Relaxed structures from a DFT study of Ru(cymene)(chd) adsorbed on Ru(10-15) precovered with 5.9 NH per nm²

They can include metastable forms and reference structures, such as a clean host or a free molecule. Learned potentials proposed many of the starting structures, and made any amorphous part.

A slab (C16H32N10Ru101), relaxed in rev-vdW-DF2 with the first 50 atoms held:
159
Lattice="14.2115 0 0 -6.4626 11.9131 0 0 0 30" pbc="T T F"
Ru 7.378 0.919 6
Ru 6.086 3.302 6
Ru 4.793 5.684 6
Ru 3.501 8.067 6
Ru 2.208 10.449 6
Ru 0.273 0.148 6.134
Ru -1.02 2.53 6.134
Ru -2.312 4.913 6.134
Ru -3.605 7.296 6.134
Ru -4.897 9.678 6.134
Ru 4.793 1.058 6.804
Ru 3.501 3.441 6.804
Ru 2.208 5.824 6.804
Ru 0.916 8.206 6.804
Ru -0.377 10.589 6.804
Ru 11.899 0.288 6.937
Ru 10.607 2.67 6.937
Ru 9.314 5.053 6.937
Ru 8.022 7.435 6.937
Ru 6.729 9.818 6.937
Ru 2.208 1.198 7.607
Ru 0.916 3.581 7.607
Ru -0.377 5.963 7.607
Ru -1.669 8.346 7.607
Ru -2.962 10.728 7.607
Ru 9.314 0.427 7.741
Ru 8.022 2.81 7.741
Ru 6.729 5.192 7.741
Ru 5.437 7.575 7.741
Ru 4.144 9.958 7.741
Ru -0.377 1.338 8.41
Ru -1.669 3.72 8.41
Ru -2.962 6.103 8.41
Ru -4.254 8.485 8.41
Ru -5.547 10.868 8.41
Ru 6.729 0.567 8.544
Ru 5.437 2.949 8.544
Ru 4.144 5.332 8.544
Ru 2.852 7.714 8.544
Ru 1.559 10.097 8.544
Ru 11.25 1.477 9.214
Ru 9.957 3.86 9.214
Ru 8.665 6.242 9.214
Ru 7.372 8.625 9.214
Ru 6.08 11.008 9.214
Ru 4.144 0.706 9.348
Ru 2.852 3.089 9.348
Ru 1.559 5.471 9.348
Ru 0.267 7.854 9.348
Ru -1.026 10.237 9.348
Ru 8.681 1.639 10.021
Ru 7.378 3.992 9.992
Ru 6.098 6.39 10.033
Ru 4.785 8.77 10.013
Ru 3.513 11.132 10.017
Ru 1.574 0.831 10.142
Ru 0.264 3.238 10.12
Ru -1.027 5.611 10.131
Ru -2.3 7.985 10.119
Ru -3.627 10.391 10.133
Ru 6.081 1.761 10.792
Ru 4.791 4.13 10.789
Ru 3.485 6.526 10.777
Ru 2.212 8.905 10.795
Ru 0.896 11.288 10.768
Ru 13.165 0.968 10.937
Ru 11.864 3.355 10.94
Ru 10.61 5.763 10.922
Ru 9.28 8.121 10.94
Ru 8.025 10.527 10.937
Ru 3.463 1.888 11.606
Ru 2.141 4.228 11.607
Ru 0.864 6.627 11.596
Ru -0.431 9.036 11.612
Ru -1.742 11.387 11.599
Ru 10.563 1.091 11.749
Ru 9.354 3.475 11.801
Ru 8.001 5.908 11.828
Ru 6.747 8.235 11.831
Ru 5.41 10.681 11.836
Ru 0.903 2.044 12.312
Ru -2.957 9.182 12.307
Ru -0.297 4.427 12.375
Ru -1.601 6.87 12.367
Ru -4.158 11.628 12.378
Ru 7.976 1.208 12.463
Ru 5.316 5.967 12.481
Ru 2.69 10.805 12.545
Ru 6.596 3.569 12.65
Ru 4.015 8.299 12.653
Ru 12.546 2.165 13.181
N 8.289 4.429 13.197
Ru 11.383 4.619 13.209
Ru 2.807 6.147 13.226
Ru 9.988 7.021 13.188
N 5.65 9.222 13.197
Ru 8.766 9.325 13.212
Ru 0.247 10.949 13.223
Ru 7.397 11.794 13.212
Ru 5.455 1.388 13.256
Ru 4.155 3.811 13.276
Ru 1.588 8.605 13.342
N 11.849 0.272 13.404
N 7.992 7.429 13.408
N -1.18 3.85 14.089
N -2.565 6.431 14.086
N -5.143 11.113 14.051
H 11.315 0.003 14.241
H 8.549 4.612 14.176
H 7.482 7.122 14.246
H 5.987 9.396 14.155
N 1.791 10.369 14.348
N 5.652 3.041 14.388
N 3.099 7.737 14.398
H 9.564 1.857 15.002
H -0.734 4.03 14.997
H -2.146 6.699 14.985
H -4.726 11.342 14.96
H 2.119 10.533 15.305
H 5.966 3.215 15.35
H 3.397 7.939 15.359
H 5.601 7.073 15.591
H 8.194 1.166 15.908
C 9.266 1.409 15.968
H 8.874 6.924 16.003
H 9.827 0.466 16.089
H 10.302 4.895 16.137
H 11.477 2.982 16.242
C 9.257 4.823 16.444
C 8.425 5.989 16.355
C 6.164 7.16 16.541
H 6.753 8.09 16.514
C 7.05 5.96 16.727
C 8.748 3.621 16.991
C 9.583 2.364 17.129
C 11.087 2.628 17.21
C 6.542 4.75 17.283
C 7.381 3.609 17.427
H 5.427 7.24 17.354
H 11.621 1.698 17.452
H 5.505 4.707 17.625
H 6.988 2.709 17.906
H 11.323 3.375 17.983
H 9.264 1.88 18.071
Ru 8.382 5.299 18.433
H 10.007 7.602 18.754
H -2.536 5.83 19.27
C 9.731 6.728 19.355
C 10.896 6.023 20.026
C 8.438 6.774 19.98
H 7.78 7.646 19.953
H 11.026 3.859 20.302
C 8.961 4.462 20.353
C 8.007 5.523 20.524
H 8.603 3.45 20.58
C 10.428 4.707 20.669
H -2.851 6.689 20.779
H 7.007 5.389 20.941
H 10.574 4.731 21.765

A slab (C16H32N10Ru101), relaxed in rev-vdW-DF2 with the first 50 atoms held:
159
Lattice="14.2115 0 0 -6.4626 11.9131 0 0 0 30" pbc="T T F"
Ru 7.378 0.919 6
Ru 6.086 3.301 6
Ru 4.793 5.684 6
Ru 3.501 8.067 6
Ru 2.208 10.449 6
Ru 0.273 0.148 6.134
Ru -1.02 2.53 6.134
Ru -2.312 4.913 6.134
Ru -3.605 7.296 6.134
Ru -4.897 9.678 6.134
Ru 4.793 1.058 6.803
Ru 3.501 3.441 6.803
Ru 2.208 5.824 6.803
Ru 0.916 8.206 6.803
Ru -0.377 10.589 6.803
Ru 11.899 0.287 6.937
Ru 10.607 2.67 6.937
Ru 9.314 5.053 6.937
Ru 8.022 7.435 6.937
Ru 6.729 9.818 6.937
Ru 2.208 1.198 7.607
Ru 0.916 3.581 7.607
Ru -0.377 5.963 7.607
Ru -1.669 8.346 7.607
Ru -2.962 10.729 7.607
Ru 9.314 0.427 7.741
Ru 8.022 2.81 7.741
Ru 6.729 5.192 7.741
Ru 5.437 7.575 7.741
Ru 4.144 9.957 7.741
Ru -0.377 1.338 8.411
Ru -1.669 3.72 8.411
Ru -2.962 6.103 8.411
Ru -4.254 8.485 8.411
Ru -5.547 10.868 8.411
Ru 6.729 0.567 8.544
Ru 5.437 2.949 8.544
Ru 4.144 5.332 8.544
Ru 2.852 7.714 8.544
Ru 1.559 10.097 8.544
Ru 11.25 1.477 9.214
Ru 9.957 3.86 9.214
Ru 8.665 6.242 9.214
Ru 7.372 8.625 9.214
Ru 6.08 11.008 9.214
Ru 4.144 0.706 9.348
Ru 2.852 3.089 9.348
Ru 1.559 5.471 9.348
Ru 0.267 7.854 9.348
Ru -1.026 10.237 9.348
Ru 8.671 1.646 10.005
Ru 7.373 3.992 9.997
Ru 6.094 6.36 10.049
Ru 4.792 8.771 10.024
Ru 3.511 11.151 10.029
Ru 1.553 0.83 10.118
Ru 0.287 3.232 10.107
Ru -1.027 5.63 10.134
Ru -2.295 7.986 10.145
Ru -3.623 10.386 10.126
Ru 6.084 1.771 10.803
Ru 4.786 4.124 10.795
Ru 3.499 6.532 10.787
Ru 2.225 8.888 10.806
Ru 0.884 11.258 10.785
Ru 13.188 0.975 10.924
Ru 11.882 3.384 10.891
Ru 10.592 5.758 10.924
Ru 9.292 8.127 10.931
Ru 8.014 10.505 10.92
Ru 3.484 1.819 11.585
Ru 2.162 4.303 11.642
Ru 0.904 6.62 11.575
Ru -1.74 11.377 11.596
Ru -0.391 9.062 11.695
Ru 5.387 10.683 11.733
Ru 10.596 1.125 11.76
Ru 8.002 5.9 11.832
Ru 6.726 8.206 11.768
Ru 9.351 3.491 11.858
Ru 0.97 2.081 12.328
Ru -0.384 4.412 12.34
Ru -3.009 9.212 12.304
Ru -4.32 11.564 12.412
Ru 8 1.157 12.484
Ru 5.312 5.995 12.507
Ru -1.57 6.877 12.458
Ru 2.795 10.792 12.501
Ru 6.578 3.567 12.634
Ru 4.142 8.384 12.67
Ru 12.577 2.25 13.083
Ru 7.356 11.799 13.125
N 8.226 4.453 13.215
Ru 10.008 6.968 13.157
Ru 8.669 9.296 13.21
Ru 5.399 1.433 13.327
N 10.495 2.554 13.339
Ru 4.099 3.702 13.286
Ru 11.374 4.572 13.254
Ru 2.834 6.164 13.29
Ru 1.577 8.509 13.295
Ru 0.323 10.976 13.347
N 8.008 7.318 13.397
N 2.107 3.349 13.516
N -0.448 8.185 13.55
Ru 6.098 9.659 13.875
N 2.027 11.851 14.046
N -2.604 6.352 14.127
H 10.022 2.312 14.22
H 1.571 3.85 14.245
N -1.134 3.901 14.163
H 8.547 4.659 14.172
H 7.52 7.016 14.252
H -0.937 8.622 14.347
N 5.666 3.133 14.404
N 5.767 0.088 14.684
C -4.45 11.613 14.655
H 2.97 0.199 14.861
C 0.81 0.485 14.932
C 4.214 8.779 14.884
H -2.382 9.884 14.896
H 8.781 0.113 15.017
H 5.31 5.929 14.992
H -2.156 6.535 15.035
C -4.518 10.191 15.019
H 11.057 0.28 15.091
H 0.947 1.563 15.051
H -0.814 4.124 15.116
C 2.74 8.665 15.126
H 4.464 9.871 15.073
C 2.281 7.316 15.348
H 6.004 3.302 15.359
C 3.19 6.187 15.387
C 8.447 9.614 15.422
C 7.341 11.842 15.415
H 6.255 0.388 15.544
C -3.233 9.589 15.535
H -3.295 8.494 15.604
C 7.226 10.399 15.617
H 12.937 1.847 15.68
H 1.261 7.174 15.719
H 6.096 7.998 15.74
H 2.229 9.484 15.652
H 2.756 5.271 15.811
C 4.65 6.409 15.753
C 5.001 7.886 15.863
H 8.499 8.639 15.922
C 11.387 0.445 16.13
C 12.859 0.856 16.168
H -3.023 10.001 16.541
H 6.595 10.087 16.462
H 10.765 1.235 16.583
H 4.885 5.899 16.706
H 4.743 11.434 16.706
H 4.777 8.25 16.887
C 13.347 1.003 17.62
H 0.175 1.36 17.656
H 13.303 0.036 18.148
H 12.716 1.717 18.173

A slab (H10N10Ru100), relaxed in rev-vdW-DF2 with the first 50 atoms held:
120
Lattice="14.2115 0 0 -6.4626 11.9131 0 0 0 30" pbc="T T F"
Ru 7.378 0.919 6
Ru 6.086 3.301 6
Ru 4.793 5.684 6
Ru 3.501 8.067 6
Ru 2.208 10.449 6
Ru 0.273 0.148 6.134
Ru -1.02 2.53 6.134
Ru -2.312 4.913 6.134
Ru -3.605 7.296 6.134
Ru -4.897 9.678 6.134
Ru 4.793 1.058 6.803
Ru 3.501 3.441 6.803
Ru 2.208 5.824 6.803
Ru 0.916 8.206 6.803
Ru -0.377 10.589 6.803
Ru 11.899 0.287 6.937
Ru 10.607 2.67 6.937
Ru 9.314 5.053 6.937
Ru 8.022 7.435 6.937
Ru 6.729 9.818 6.937
Ru 2.208 1.198 7.607
Ru 0.916 3.581 7.607
Ru -0.377 5.963 7.607
Ru -1.669 8.346 7.607
Ru -2.962 10.729 7.607
Ru 9.314 0.427 7.741
Ru 8.022 2.81 7.741
Ru 6.729 5.192 7.741
Ru 5.437 7.575 7.741
Ru 4.144 9.957 7.741
Ru -0.377 1.338 8.411
Ru -1.669 3.72 8.411
Ru -2.962 6.103 8.411
Ru -4.254 8.485 8.411
Ru -5.547 10.868 8.411
Ru 6.729 0.567 8.544
Ru 5.437 2.949 8.544
Ru 4.144 5.332 8.544
Ru 2.852 7.714 8.544
Ru 1.559 10.097 8.544
Ru 11.25 1.477 9.214
Ru 9.957 3.86 9.214
Ru 8.665 6.242 9.214
Ru 7.372 8.625 9.214
Ru 6.08 11.008 9.214
Ru 4.144 0.706 9.348
Ru 2.852 3.089 9.348
Ru 1.559 5.471 9.348
Ru 0.267 7.854 9.348
Ru -1.026 10.237 9.348
Ru 8.669 1.641 10.009
Ru 7.375 3.997 10.006
Ru 6.097 6.362 10.031
Ru 4.807 8.777 10.016
Ru 3.514 11.145 10.032
Ru 1.555 0.846 10.108
Ru 0.279 3.222 10.109
Ru -1.027 5.626 10.137
Ru -2.306 7.981 10.136
Ru -3.61 10.386 10.111
Ru 6.084 1.767 10.808
Ru 4.789 4.128 10.804
Ru 3.49 6.519 10.795
Ru 2.208 8.895 10.805
Ru 0.892 11.252 10.784
Ru 13.177 0.962 10.925
Ru 11.888 3.371 10.895
Ru 10.593 5.761 10.935
Ru 9.289 8.112 10.92
Ru 8.006 10.514 10.937
Ru 3.493 1.827 11.583
Ru 2.153 4.281 11.646
Ru 0.9 6.61 11.608
Ru -1.73 11.372 11.596
Ru -0.406 9.062 11.694
Ru 10.602 1.125 11.763
Ru 8.003 5.916 11.839
Ru 6.696 8.236 11.771
Ru 5.418 10.636 11.756
Ru 9.342 3.489 11.861
Ru -3.049 9.243 12.318
Ru -4.298 11.56 12.325
Ru 0.978 2.015 12.384
Ru -0.374 4.415 12.358
Ru 8.015 1.14 12.49
Ru 5.303 6.027 12.492
Ru -1.578 6.878 12.452
Ru 4.126 8.389 12.472
Ru 2.858 10.744 12.534
Ru 6.59 3.564 12.635
Ru 12.594 2.21 13.113
Ru 8.694 9.344 13.085
Ru 7.443 11.763 13.074
N 8.23 4.469 13.219
Ru 11.364 4.544 13.248
Ru 2.898 6.257 13.239
Ru 9.96 7.028 13.192
Ru 5.401 1.435 13.337
N 10.495 2.545 13.34
Ru 4.102 3.723 13.303
Ru 1.573 8.489 13.253
N 7.939 7.435 13.423
Ru 0.335 10.963 13.351
N 2.111 3.321 13.508
N -0.426 8.177 13.557
N 2.054 11.813 14.033
N -2.635 6.349 14.093
H 10.024 2.291 14.219
N -1.146 3.881 14.158
H 8.54 4.662 14.182
H 1.592 3.774 14.276
H 7.448 7.156 14.283
N 5.67 3.144 14.401
H -0.9 8.612 14.367
N 5.788 0.087 14.671
H 8.835 0.038 15.001
H -2.221 6.54 15.014
H -0.801 4.081 15.105
H 5.991 3.335 15.357
H 6.237 0.359 15.56
